Simulation summary

| crystal | symmetry | case | theory | remark | smallest interatomic separation [Å] |
|---|---|---|---|---|---|
| Rh5Sn | C2/m | - | r²SCAN | - | 2.660 |
| ZnBeS₂ | No. 8 | - | HSE06 | - | 2.092 |
| Zr₄BTe₄ | No. 12 | - | PBEsol | - | 2.353 |
| Sr3Au4Cu2 | C2/m | - | r²SCAN | - | 2.537 |
| Fe3Pt4Ni2 | C2/m | - | r²SCAN | - | 2.549 |
| NbBiO₄ | No. 15 | - | HSE06 | - | 1.866 |
| BiSnSe₃ | No. 11 | - | r²SCAN | - | 2.777 |
| Zn₃CdS₃Se | No. 8 | - | HSE06 | - | 2.333 |
| In₂Sc₃Te₆ | No. 12 | - | r²SCAN | - | 2.912 |
| Al₅NAs₄ | No. 8 | - | HSE06 | - | 1.907 |
| GaPd₂Ca₂ | No. 15 | - | r²SCAN | - | 2.530 |
| AuBaSbSe₃ | No. 11 | - | r²SCAN | - | 2.578 |
| KAg3Te2 | C2/m | - | r²SCAN | - | 2.749 |
| Cd₂Pb₄S₃Se₃ | No. 12 | - | r²SCAN | - | 2.713 |
| Bi₄Sc₂Ba₃ | No. 12 | - | PBEsol | - | 2.792 |
| Ti2Cr2C3 | C2/m | (001) surface, 4.8 Å film | r²SCAN | doubtful: the cells may be in different spin or electronic states, so their differences needn't come from the stated change | 1.837 |
| Cs2AuCuSe2 | C2/m | - | HSE06 | - | 2.290 |
| IrLi₂Na₂O₄ | No. 12 | - | r²SCAN | - | 1.904 |
| Co₅Ir | No. 8 | - | PBEsol | - | 2.415 |
| BaCaAs2 | P-6m2 | (11-20) surface, 7.1 Å film | r²SCAN | doubtful: the k-mesh, or the interpolation on it, may be too coarse | 2.491 |
| ZnMg₂N₂ | No. 12 | - | r²SCAN | - | 1.899 |
| ZnSnGe₂O₆ | No. 15 | - | PBEsol | - | 1.734 |
| HgAg₂GeS₃Se | No. 8 | - | HSE06 | - | 2.233 |
| ScYN₂ | No. 12 | - | r²SCAN | - | 2.279 |